First-principles data

Q: What does WC give for a neutral silver vacancy defect (site 2 of 4) in Ag9Al2Sn (P4/mmm, no. 123) (supercell of 24 atoms)?
A: The average DOS within approximately ±0.4 eV of the Fermi level is 0.318 states/eV per atom.